Zn₃Mn₃(AsO₄)₄ [P2₁/c, No. 14] | r2SCAN+U | ΔEf: -1.68 eV per atom
Sr₅C₄S [Cm, No. 8] | r2SCAN+rVV10 | ΔEf: -0.55 eV per atom
GdPtSi [I4₁md, No. 109] | r2SCAN meta-GGA | ΔEf: -1.23 eV per atom
WPdPt4 [Pmmm] | r2SCAN meta-GGA | ΔEf: -0.21 eV per atom